First-principles data

Compound & Space group & Method & Shortest Rh–B bond length [Å] & Shortest Rh–As bond length [Å] & Shortest La–Rh bond length [Å] \\
\hline
trigonal La$_3$Rh$_9$B$_2$As & P$\bar{3}$m1, trigonal & r2SCAN & 2.09 & 2.36 & 3.07 \\